First-principles data

| Formula | Symmetry | Method | Longitudinal wave velocity of the polycrystalline aggregate [km s⁻¹] | Polycrystalline shear wave velocity [km s⁻¹] | Elastic Debye temperature θD [K] |
|---|---|---|---|---|---|
| CdSr2C3N6 | #12 | PBEsol | 5.077 | 2.135 | 288.4 |
| GaAl2InSb4 | #82 | PET-OMAD-S+D3(BJ) (machine-learned potential) | 4.126 | 2.251 | 242.7 |